With DFT-r2SCAN, we obtain for the point defect H<sub>i</sub> in wurtzite BeO (charge +1) (remark: such values missed their lab check, which had only other elements) an initial-state Be 1s core-level shift ΔE<sub>B</sub> with respect to the perfect crystal for the atom at 1.8 Å from the defect centre of 1.17 eV, an initial-state Be 1s core-level shift (CLS) in binding energy vs. pristine bulk, mean over 3 atoms 2.1 Å from the defect centre of 0.69 eV, an initial-state Be 1s core-level shift ΔE<sub>B</sub> with respect to the perfect crystal for the atom at 2.8 Å from the defect centre of 0.62 eV, an initial-state Be 1s core-level shift ΔE<sub>B</sub> with respect to the perfect crystal for the atom at 3.6 Å from the defect centre of 0.88 eV and an initial-state Be 1s core-level shift ΔE<sub>B</sub> with respect to the perfect crystal for the atom at 5.3 Å from the defect centre of 0.92 eV.